First-principles data

C on O's site in α-quartz SiO2 (P3221) (net spin 1 μB at charge +1 and 2 μB at charge 0, in a metastable form at charge 0) was studied in r²SCAN (remark: one charge is never the lowest (negative U); one vibration describes it poorly; such values missed their lab check), where its Huang Rhys factor (charge +1, from the geometry of charge 0) equals 86, its effective phonon energy (charge +1, along the +1/0 configuration coordinate) equals 23 meV, its effective phonon energy (charge 0, along the +1/0 configuration coordinate) equals 16 meV and its emission width at 0 K (hole capture at charge 0) equals 0.53 eV.
V_O in amorphous In-Ga-O (In:Ga = 1:1 at. ratio) (180-atom sample no. 4, Fermi level at the conduction band minimum, against ½O2) was studied in HISS (remark: a learned potential made the glass; not checked against measurements; corrected for the glass's own relaxation), where its lowest formation energy plus long-range migration barrier (charge +2) equals 4.99 eV.
Within CCSD(T)//ωB97X-D3(BJ), the gas-phase dissociative electron attachment e⁻ + Nb(NH2) → Nb + NH2⁻ (remark: not checked against measurements) is found to have a thermochemical threshold energy at 0 K of 3.19 eV.
Within transition-state theory on ωB97M-V//r²SCAN+rVV10, acetic acid adsorbed on a-WO3 with 4.1 OH/nm² (W native oxide model) (1.46 nm² cell, gas at 10 Pa) (remark: not checked against measurements; one patch of a glass that a learned potential made) is found to have a log10 of the equilibrium fractional coverage by the intact molecule, ignoring reactions (250 °C) of -3.7.